Calculated properties

| Formula | Symmetry | Case | Method | Result | measured |
|---|---|---|---|---|---|
| monoclinic Li₃Br₃(ClO₂)₂ | C2 | - | r2SCAN+rVV10 | mass density 2.72 g/cm³; formation energy with respect to competing phases 233 meV atom⁻¹; E_coh 2.73 eV per atom | - |
| rhombohedral KNi₂S₃ | R-3m | - | r2SCAN meta-GGA | mass density 3.00 g/cm³; formation energy with respect to competing phases 46 meV atom⁻¹; E_coh 3.88 eV per atom | - |
| tetragonal TiGePo | P4/nmm | - | r2SCAN+rVV10 | mass density 8.10 g/cm³; formation energy with respect to competing phases 14 meV atom⁻¹; E_coh 4.29 eV per atom; DOS at the Fermi level 0.31 per eV per atom | - |
| γ2′-AuCd | - | - | DFT-LDA | mass density 14.61 g/cm³; DOS at the Fermi level 0.28 per eV per atom | AuCd (trigonal, P31m): density 14.02 g/cm³ (298 K, X-ray density, X-ray diffraction) |
| monoclinic TlFeSe₂ | C2/m | - | r2SCAN meta-GGA | mass density 6.38 g/cm³; E_coh 3.44 eV per atom | - |
| Pb3O2Br2 | Pnma | - | r2SCAN+rVV10 | mass density 7.68 g/cm³; formation energy with respect to competing phases -21 meV atom⁻¹; E_coh 3.83 eV per atom | - |
| Rb2NaBiF6 | Fm-3m | - | r2SCAN+rVV10 | mass density 4.84 g/cm³; formation energy with respect to competing phases 21 meV atom⁻¹; E_coh 3.94 eV per atom | - |
| tetragonal Ru₃Be | P4/nmm | - | r2SCAN meta-GGA | mass density 10.70 g/cm³; formation energy with respect to competing phases 77 meV atom⁻¹; E_coh 5.77 eV per atom; DOS at the Fermi level 0.81 per eV per atom | - |
| orthorhombic BaF₂ | - | - | r2SCAN+rVV10 | mass density 5.54 g/cm³; formation energy with respect to competing phases -831 meV atom⁻¹; E_coh 5.55 eV per atom | density 5.409 g/cm³ (orthorhombic); BaF2 (Fm-3m): cohesive energy 5.31 eV per atom (heats of formation) |
| orthorhombic Na₂PtTe | Cmcm | - | r2SCAN+rVV10 | mass density 6.55 g/cm³; formation energy with respect to competing phases 154 meV atom⁻¹; E_coh 3.40 eV per atom; DOS at the Fermi level 0.12 per eV per atom | - |
| tetragonal KIO₃ | P-42₁c | - | r2SCAN meta-GGA | mass density 3.98 g/cm³; formation energy with respect to competing phases -92 meV atom⁻¹; E_coh 3.12 eV per atom | KIO3 (monoclinic): density 3.93 g/cm³ (305 K) |
| tetragonal Hg₂Nb₂O₇ | I4₁md | - | r2SCAN meta-GGA | mass density 8.02 g/cm³; formation energy with respect to competing phases -13 meV atom⁻¹; E_coh 5.07 eV per atom | - |
| NaLiSO4 | P63 | - | r2SCAN meta-GGA | mass density 2.34 g/cm³; E_coh 4.39 eV per atom | NaLiSO4 (hexagonal, P31c): density 2.54 g/cm³ |
| triclinic AlVO₄ | P-1 | - | r2SCAN meta-GGA | mass density 2.72 g/cm³; E_coh 6.11 eV per atom | - |
| rhombohedral K₂Pb₂Ge₂O₇ | R-3m | - | r2SCAN meta-GGA | mass density 5.02 g/cm³; formation energy with respect to competing phases 49 meV atom⁻¹; E_coh 4.40 eV per atom | - |
| CaPdCuAl3 | P-6m2 | no spin | r2SCAN+rVV10 | mass density 4.66 g/cm³; E_coh 4.22 eV per atom; DOS at the Fermi level 0.386 per eV per atom | - |
| K2Na(BF4)F2 | I-4m2 | - | r2SCAN meta-GGA | mass density 2.52 g/cm³; E_coh 4.47 eV per atom | - |
| monoclinic CsSbN₂ | C2/c | - | r2SCAN meta-GGA | mass density 4.34 g/cm³; formation energy with respect to competing phases 615 meV atom⁻¹; E_coh 2.90 eV per atom | - |
| CsAcAu2Hg2 | P-3m1 | - | r2SCAN meta-GGA | mass density 9.81 g/cm³; formation energy with respect to competing phases 52 meV atom⁻¹; E_coh 2.55 eV per atom; DOS at the Fermi level 0.59 per eV per atom | - |
| orthorhombic Ca₂InN | Cmcm | - | DFT (PBEsol) | mass density 4.06 g/cm³; DOS at the Fermi level 0.31 per eV per atom | Ca2InN (orthorhombic): density 3.915 g/cm³ (single crystal, 160 K, X-ray density from lattice parameters) |
| LiPd2Al | I4/mmm | - | r2SCAN meta-GGA | mass density 7.65 g/cm³; formation energy with respect to competing phases -42 meV atom⁻¹; E_coh 4.15 eV per atom; DOS at the Fermi level 0.27 per eV per atom | - |
| PdSiSe3 | C2/m | - | rev-vdW-DF2 | mass density 5.15 g/cm³; formation energy with respect to competing phases 25 meV atom⁻¹ | - |
| triclinic GaB₂F₇ | P1 | - | r2SCAN+D4 | mass density 2.75 g/cm³ | - |
| monoclinic Rb₂ZnGeO₄ | Pc | - | r2SCAN meta-GGA | mass density 4.68 g/cm³; formation energy with respect to competing phases 9 meV atom⁻¹; E_coh 4.12 eV per atom | - |